Simulation summary

Within ωB97X-D3(BJ), a gas-phase intermediate of the ligand exchange IrF<sub>6</sub> + Al(N(CH<sub>3</sub>)<sub>2</sub>)3 → Ir(N(CH<sub>3</sub>)<sub>2</sub>)F<sub>5</sub> + Al(N(CH<sub>3</sub>)<sub>2</sub>)2F (quartet, whose only reacting bonds are the old Al-N and the new Al-F) (remark: spin-contaminated) is found to have a scissile Ir–F bond distance of 4.70 Å, a Mayer bond order (MBO) of the Ir–F bond cleaved during the reaction of 0.00, a scissile Al–N bond distance of 2.04 Å, a Mayer bond order (MBO) of the Al–N bond cleaved during the reaction of 0.55, a r(Ir–N) for the bond made in the reaction of 3.69 Å and a Mayer bond order (MBO) of the Ir–N bond created during the reaction of 0.00.